We ran DFT (PBEsol) on HfVCN (space group P4/mmm) (remark: doubtful) and found that its density of states within about 0.4 eV of the Fermi level is 0.621 states/eV per atom.